First-principles data

gaseous SiF2(NMe2), name: (dimethylamido)difluorosilicon / G0W0@ωB97X-D3(BJ)//ωB97X-D3(BJ) (remark: not checked against measurements) / vertical ionization energy from occupied level 19 (counted from the HOMO, degenerate levels as one): 28.5 eV / vertical ionization energy from occupied level 20 (counted from the HOMO, degenerate levels as one): 37.1 eV
theta-aluminum(III) oxide, N–vacancy complex (N(O)–V(Al)), charge 0, spin 1, on the Al site with 4 O at a mean 1.77 Å and the O site with 3 Al at a mean 1.83 Å, about Cs symmetry, nucleus: Al with 4 O at 1.76 to 1.84 Å and 1 N at 2.30 Å, 2.3 Å from the atom with the most spin, mean of 2 alike / r²SCAN on HSE06 geometries / ²⁷Al quadrupolar coupling constant: 6.34 MHz / N↑ − N↓ in the atom's Voronoi cell: 0.011 electrons
orthorhombic Hf0.5Zr0.5O2 between W(001) electrodes with 6.0 more O per nm², Zr atom (bonded to 7 O at 2.04 to 2.49 Å; 2.9 Å from the defect's centre; 2.4 Å into the orthorhombic Hf0.5Zr0.5O2 from the electrode's outer plane that the polarization points towards) at a W vacancy (in the electrode's outer plane that the polarization points towards) in a stack / LAK ΔSCF on r²SCAN geometries (remark: atoms' shifts narrowly missed their lab check; one small model of the interface; the stack has a lower, rebuilt form; includes a wider rearrangement of the stack; atoms move off their sites; without the defect, a final state screened by an electron from the metal, up to 1 eV under the poorly screened one; a final state screened by an electron from the metal, up to 1 eV under the poorly screened one) / Zr 3d BE shift vs. the same atom without the defect: 0.79 eV
HO2⁻-mediated scission of Ti-N in Ti(OH)3-NH2 (oxidised-surface cluster model of Ti nitride) in water, without breaking the O-O bond of HO2⁻, 3 added explicit waters, c(etchant) = 1 mol/L, via initial addition of the new group to the metal / r²SCAN-D4/SMD//B3LYP-D4 (remark: this method missed its lab check; includes the metal's uptake of water; the metal may hold too few waters) / Gibbs activation energy ΔG‡ of TS1 measured from the separate reactants (2 H transfers with formation of the Ti-O bond, 25 °C): -27.5 kJ/mol / Gibbs energy at 25 °C of the second transition state, where the titanium–nitrogen bond breaks, referenced to infinitely separated reactants: -46.5 kJ/mol
non-crystalline Ga-Zn oxide of metal composition Ga:Zn = 2:1, Ga atom (bonded to 4 O; 2.66 Å from the defect) at interstitial H (charge +1; as a hydroxyl; nearest metals Ga at 2.3 Å, Ga at 2.5 Å, Ga at 2.5 Å, Ga at 2.7 Å and Zn at 2.8 Å) / DFT-r2SCAN (remark: such values missed their lab check; a learned potential made the glass; includes a lasting rearrangement of the glass) / C_Q (e²qQ/h) of ⁷¹Ga: 15.4 MHz / EFG asymmetry parameter η: 0.83
hexagonal ZnO (P63mc) in which Ce substitutes for 2.08% of the Zn (dopant concentration 8.8×10²⁰ cm⁻³), q = 0 dopants in a periodic supercell, undoped-host r2SCAN lattice parameters, site symmetry Cs, scalar-relativistic / LAK on r²SCAN geometries (remark: not checked against measurements; another form is close in energy, and other methods may prefer it; the relaxation didn't fully converge) / Ce-projected weight of the conduction-band edge: 1.0 % / difference in conduction band edge energy between spin channels (minority minus majority): 0.007 eV
product complex for the gas-phase ligand-exchange reaction WO2Cl2 + Al(C2H5)3 → WO2(C2H5)Cl + Al(C2H5)2Cl, 2S+1 = 1 / ωB97M-V//ωB97X-D3(BJ) (remark: not checked against measurements) / H_rel (298 K, separated reactants as zero): -192.7 kJ/mol
α-cristobalite SiO2(101) with 4.9 single silanols per nm², N atom (in C4H12NO3Si; bonded to H, C and Si; accepting an H bond from O, donating an H bond to O) of the adsorbed product of the step O-SiH2(NHtBu)* + O3 → O-SiH(NHtBu)(OOOH)* (earlier: SiH2(NHtBu)2 binds at O-H and loses NHtBu as tBuNH2), coverage 0.61 per nm² / PBEsol ΔSCF on r²SCAN+rVV10 geometries (remark: its lab check passed, but had no case like this; the product may have lower forms) / N 1s BE (vs. E_vac of the adsorbate-free surface, one-point calibration to experiment): 404.28 eV
boron monophosphide (BP) [F-43m, no. 216], Cu_i at the 30° P-core Shockley partial, Burgers vector 1/6⟨112⟩, line along ⟨110⟩, glide plane (111), core structure: glide set, with its core atoms paired along the line, one defect per 12.8 Å of line / DFT-r2SCAN (remark: this method missed its lab check in Si; includes the potential of a charged line, which depends on the cell) / defect–dislocation binding energy at EF = EV + 0.15 eV, positive for attraction: 0.98 eV / defect–dislocation binding energy at EF = EV + 1.15 eV, positive for attraction: 2.38 eV
a shorted capacitor of wurtzite ZnO (0001) between Ni(111) electrodes, 8 cation planes thick, fcc Ni strained to fit the film, abrupt single-domain model, at the interface that the polarization points away from / r²SCAN+rVV10 (remark: not checked against measurements) / 2D density of O(film)···Ni(electrode) close contacts: 11.1 per nm² / smallest interatomic separation between film-side O and electrode-side Ni: 1.99 angstrom / average O–Ni contact length (O in the film, Ni in the electrode): 2.04 angstrom / 2D density of Zn(film)···Ni(electrode) close contacts: 13.9 per nm² / smallest interatomic separation between film-side Zn and electrode-side Ni: 2.70 angstrom / average Zn–Ni contact length (Zn in the film, Ni in the electrode): 2.80 angstrom
reaction Mo(N(CH3)2)4* → Mo(CH3NCH2)(N(CH3)2)3* + H* on Si-terminated Mo5Si3(110) / harmonic transition-state theory on r²SCAN+rVV10//rev-vdW-DF2 (remark: the same calculation in rev-vdW-DF2 missed its lab check on barriers) / log10 of the forward rate constant in s⁻¹ at 200 °C: 3.3 / log10 of the forward rate constant in s⁻¹ at 300 °C: 5.0 / log10 of the forward rate constant in s⁻¹ at 400 °C: 6.2 / log10(k_rev/s⁻¹) at 300 °C, per site at unit coverages: 1.3 / log10 of the reactive sticking coefficient at 300 °C: 0.0
gaseous FeF(CO)3, name: tricarbonylfluoroiron / CCSD(T)//ωB97X-D3(BJ) (remark: not checked against measurements; a large triples correction; a ground state's spin is unsure) / IE_ad: 7.51 eV
Be/Ti co-substituted wurtzite GaN with cation-site fractions of 8.33% Be and 8.33% Ti, zero pressure, single Ga40Be4Ti4N48 SQS realization, lowest switching path found with all atoms free to move independently, 48 f.u. / HSE06 on r²SCAN+rVV10 geometries (remark: not checked against measurements) / transition-state energy for polarization switching, relative to the initial polar state: 92.1 meV per formula unit
amorphous multicomponent oxide with In, Ga and Zn cations in a mole ratio of 2:3:1, O atom (neighbours Zn at 1.91 Å (which has 4 O), In at 2.09 Å (5 O), In at 2.11 Å (5 O); 2.46 Å from the defect) at an O vacancy (charge 0; the missing O was bonded to 2 In and 1 Ga; nearest metals Ga at 1.5 Å, In at 1.7 Å, In at 2.5 Å, Ga at 2.8 Å and Zn at 3.1 Å), broadened by 1 eV, energy scale aligned to the experimental peak of ZnO / r²SCAN with half a core hole (remark: not checked against measurements; a learned potential made the glass) / oxygen K-edge photoabsorption cross section at peak 1 of 5: 1.19 Mb / O K-edge XAS intensity at the top of peak 2 of 5 (as a cross section): 0.82 Mb / O K-edge XANES peak cross-section (peak 3 of 5): 0.63 Mb / cross section at the 4th of 5 maxima in the O K-edge XANES: 0.45 Mb / cross section at the 5th of 5 maxima in the O K-edge XANES: 0.53 Mb
the reaction SiH3Cl* → SiH3* + Cl* on Si-terminated tetragonal WSi2(112) precovered with 14.5 Si per nm², 1.24 nm² cell / harmonic transition-state theory on r²SCAN+rVV10//rev-vdW-DF2 (remark: the same calculation in rev-vdW-DF2 missed its lab check on clean surfaces' barriers; the search may have missed a lower arrangement of the layer) / log10 of the reactive sticking coefficient at 300 °C: -3.2
zinc blende indium monoarsenide, Co interstitial / DD-RSH-CAM (remark: this charge state isn't settled) / d_min(Co–As), q = +2: 2.58 angstrom
cristobalite-like germanium(IV) selenide [I-42d, no. 122], N interstitial / r²SCAN+rVV10 (remark: the spin is unsure; a lower state may be missing) / no. of unpaired electrons for defect charge +1: 0.0 / no. of unpaired electrons for defect charge 0: 1 / no. of unpaired electrons for defect charge -1: 0.0 / N site-projected magnetic moment inside the PAW augmentation sphere, defect charge 0: 0.15 μ_B
pristine Ir(111), band of the antisymmetric Ru-O stretch of O bonded to Ir and Ru (one mode per cell) at the reacting site after the step RuO4 → RuO3* + O*, lateral cell size 1.0 nm² / rev-vdW-DF2 (remark: such values missed their lab check in r2SCAN+rVV10; the product may have lower forms) / wave number (harmonic): 647 cm^-1
tantalum(III) nitride (TaN) [P-62m, no. 189], one added atom of gold, occupying a N site after displacing its N atom / DFT-r2SCAN / q_Bader(Au): -1.23 e / Au magnetic moment: 0 μ_B / relaxation volume ΔV_rel: 23.6 Å^3 / shortest Au-Ta interatomic distance: 2.31 angstrom / shortest Au-N interatomic distance: 2.66 angstrom
rutile TiO2 [P42/mnm], Rh on Ti's site, charge +2, spin 3/2, about C2 symmetry, nucleus: O with 3 Ti at 1.95 to 1.98 Å, 3.53 Å from the atom with the most spin, mean of 4 alike / DD-PBE0 on HSE06 geometries (remark: the ground state is unsure) / isotropic ¹⁷O hyperfine constant A_iso: -0.99 MHz / ¹⁷O dipolar hyperfine coupling T (A∥ = a_iso + 2T): -0.72 MHz / oxygen-17 quadrupole coupling constant (QCC): 1.58 MHz / N↑ − N↓ in the atom's Voronoi cell: 0.018 electrons
amorphous InGaZnO4 quenched at 270 K/ps, O atom (bonded to 2 In and 1 Zn; 3.66 Å from the defect) at an O vacancy with one H 3.6 Å away (charge -1; as H on metal; the missing O was bonded to 2 In and 1 Ga; the metals nearest to the vacant site are Zn at 1.5 Å, In at 1.9 Å, Zn at 2.1 Å, Zn at 2.6 Å and Ga at 3.0 Å) / DFT-r2SCAN (remark: such values missed their lab check; a learned potential made the glass; metals trap two of the electrons, and in HSE06 such forms are almost never as stable as charge +1; includes a lasting rearrangement of the glass) / C_Q (e²qQ/h) of ¹⁷O: 4.99 MHz / EFG asymmetry parameter η: 0.48
reaction Ti(CH3)2Cp2(g) + SiHCl3(g) + 5 H2(g) → TiSi(s) + 6 C2H4(g) + 3 HCl(g) / ωB97M(2) with measured sublimation enthalpies and rev-vdW-DF2's formation energy of the solid (remark: the same calculation in ωB97M-V missed its lab check) / enthalpy change of the reaction at 298 K: 3.39 eV
aqueous cleavage of the Si-Ge bond of SiH2-Ge on an edge of a ten-atom cage cut from silicon and capped with H, as on a (100) face, with Si elsewhere (a cluster model of SiGe) by HF2⁻, associative attack at 1 molar etchant, with 3 more water molecules included explicitly / r²SCAN-D4/SMD//B3LYP-D4 (remark: this method missed its lab check; no saddle was found, so a constrained structure stands in for it) / Gibbs energy at 25 °C of the second transition state, where the silicon–germanium bond breaks, referenced to infinitely separated reactants: 74.5 kJ/mol
WOF4(g) + CH3CH(CH3)OH(g) → WO(CH3CH(CH3)O)F3(g) + HF(g) / transition-state theory with Eckart tunneling on PW6B95-D3(BJ)//ωB97X-D3(BJ) (remark: the same calculation in ωB97M-V missed its lab check on rates; overstated, as the saddle lies below the reactants) / log10 of the high-pressure-limit rate constant (cm³ molecule⁻¹ s⁻¹) at 100 °C: -14.8 / log10 of the high-pressure-limit rate constant (cm³ molecule⁻¹ s⁻¹) at 200 °C: -14.9 / log10 of the high-pressure-limit rate constant (cm³ molecule⁻¹ s⁻¹) at 300 °C: -14.9 / log10 of the high-pressure-limit rate constant (cm³ molecule⁻¹ s⁻¹) at 400 °C: -14.9